Simulation summary

At the PBEsol level, the (11-20) surface of ordered Hg₀.₅Zn₀.₅O [P3m1] (t_film = 5.0 Å) shows a conduction band minimum below the vacuum level of 4.59 eV.